First-principles data

crystal, space group, functional, bulk modulus [GPa]
orthorhombic LuNiGe, "Pnma, #62", r2SCAN, 124